DFT results

formula; space group; system; theory; remark; result
CdSiAsP; I212121; 1 + 1 superlattice; DFT-HSE06; -; harmonic mean of the directional hole effective masses 0.251 m_0
Mn₁₀FeCo; Cmmm; 2 + 2 superlattice; MACE-MPA-0 (machine-learned potential); -; E_f 0.0 eV atom⁻¹
Lu₂BiO₂; I4/mmm; -; DFT-PBEsol; -; DOS near EF (about ±0.4 eV) 0.112 states/eV per atom
BSe; -; sheet, two layers, turned 180°, Se over Se; rVV10; -; E_vac − E_VBM 5.7 eV
Ta₂AsP; Cm; -; DFT-PBEsol; -; E_f -0.8 eV atom⁻¹
Cu₃Ti; Pmmn; -; r²SCAN+SOC; doubtful: it includes the strain energy of another functional's geometry; E_f -0.1 eV atom⁻¹
RbHTe; P2₁/m; -; DFT-r2SCAN; -; harmonic mean of the directional hole effective masses 0.825 m_0
SrH₂S₂; -; ultrathin sheet, two layers, parallel, H over Sr; HSE12s; -; theoretical minimum direct band gap 4.863 eV
ZrVPt₄Ga₂; P3̄m1; 2 + 2 superlattice; DFT-HSE06; doubtful: it includes the strain energy of another functional's geometry; E_f -0.9 eV atom⁻¹
Co₄Ni₄N; Pmm2; 2 + 2 superlattice; SevenNet-l3i5 (machine-learned potential); -; volume per atom 10 Å³ per atom
Co₃Ni₃Pt₂; Pmmm; 1 + 1 superlattice; EAM (force field); -; volume per atom 12 Å³ per atom
Pt₂Ni; I4/mmm; -; DFT (LDA); -; net spin moment 0.3 μB/atom